Calculated properties

bare W(110), surface W atom (bonded to 10 W, and to 2 O of the adsorbate; 0.1 Å above the adsorbate-free surface's top heavy atom) beside reacted O2 (split into 2 × O (on W)), coverage 0.88 per nm²; PBEsol ΔSCF on r²SCAN+rVV10 geometries (remark: its lab check passed, but had no case like this; other products may be lower); core-level W 4f7/2 binding energy (from the Fermi level, calibrated to one measured line): 31.61 eV; core-level W 4f7/2 binding-energy shift (relative to the substrate's own line): 0.22 eV